First-principles data

Formula  Case  Method  Remark  Result
β-silicon nitride  Hᵢ-P_Si complex, charge -1, spin 1/2, about C1 symmetry, nucleus: N with 2 Si at 1.74 Å and 1 P at 1.76 Å, 1.76 Å from the atom with the most spin  r2SCAN on HSE06 geometries  this charge is never the stable one  ¹⁴N quadrupole coupling constant e²qQ/h -2.81 MHz; site spin magnetisation (Voronoi-cell integration) 0.058 electrons
adsorbate-free W(110)  Br atom (bonded to Hf, and to 2 W of the surface; one of 2 alike) of intact adsorbed HfBr4, coverage 0.88 per nm²  RPBE ΔSCF on r2SCAN+rVV10 geometries  its lab check passed, but had no case like this; at best metastable, as a reacted form is lower  Fermi-referenced Br 3d5/2 XPS binding energy calibrated to a single measured peak 69.82 eV
gaseous InH3(py)  name: trihydrido(pyridine)indium  ωB97M-V//ωB97X-D3(BJ)  -  adiabatic minus vertical energy of the cation (relaxed cation is a loose complex of fragments) -2.04 eV; energy of the optimised anion relative to the vertically formed anion -0.30 eV
fluorine atom occupying an interstitial hole at the Σ3 (112)[11̄0] symmetric tilt CSL boundary in CsCl-structure RuAl  most stable site, one solute atom per 0.87 nm²  DFT-r2SCAN  the host has moments that may be an artifact  smallest F-Al spacing around the F solute 1.76 Å; smallest F-Ru spacing around the F solute 2.31 Å; q_Bader of the F solute -0.99 e; atomic volume of the F solute (Voronoi) 10.3 Å3
one Ir atom on free-standing pristine monolayer 1H-MoS2, at 4% biaxial tension  where it lands  r2SCAN+rVV10  this method missed its lab check  out-of-plane distance from the centre plane of the sheet 2.59 Å
Si adatom defect in free-standing monolayer WS₂ (2H phase)  -  r2SCAN+rVV10 with spin–orbit coupling  such values missed their lab check  (-/0) defect level above the top of the valence band 2.11 eV; (-/0) defect level below the bottom of the conduction band -0.40 eV; ε(0/-1) vs. vacuum -3.62 eV
clean ruthenium (0001) surface  full inhibitor layer of (diethylamino)trimethylsilane (bound by SiMe3(NEt2) → SiC7H18N* + ½ H2), 1.57 nm² cell, 1.9 molecules per nm²  optB88-vdW//r2SCAN+rVV10  r2SCAN+rVV10 missed its lab check on layers' densities and losses  reaction energy per molecule, averaged over the layer -1.01 eV; reaction energy for returning the most weakly bound molecule to the layer -1.03 eV
gas-phase ion-pair formation e⁻ + SiMe2(SiH3) → SiMe(SiH3)⁺ + CH3⁻ + e⁻  -  CCSD(T)//ωB97X-D3(BJ)  not checked against measurements  Eth (thermochemical, 0 K) 10.50 eV
fluorinated α-Al₂O₃(0001) surface bearing 15.3 bridging F/nm², after 2.9 O/nm² were each substituted by 2 F  1.37 nm² cell  r2SCAN+rVV10  a rebuilt layer, which a real surface needn't reach  change in vacuum level on surface modification, aligned to the potential in the slab interior 1.02 eV
one Ni atom on free-standing monolayer 1H-MoS2 with two neighbouring empty S columns  -  rev-vdW-DF2 on r2SCAN+rVV10 geometries  not checked against measurements  penetration barrier through the sheet from the landing site 1.56 eV
tetragonal germania  V_Ge-Si_Ge complex, in its lowest form at each charge  DFT-HSE06  the supercell may bias an open shell's anisotropy; not checked against measurements  linear strain dependence of the formation energy under in-plane biaxial tension on (001), defect charge -2, Fermi level pinned at the valence band edge -157 meV/%; dE_f/dε for uniaxial stress ∥ [100] (ε > 0 in tension, q = -2, EF = E_VBM, min. over orientations) -64 meV/%; upper limit over orientations of the formation energy vs. tensile strain slope, uniaxial stress along [100], charge -2, Fermi energy at the valence band edge -23 meV/%
Cl-atom loss on electron ionization of gaseous BOCl₂ (products: BOCl⁺ + Cl + 2 e⁻)  -  B2GP-PLYP-D3(BJ)//ωB97X-D3(BJ)  not checked against measurements  Eth (thermochemical, 0 K) 13.39 eV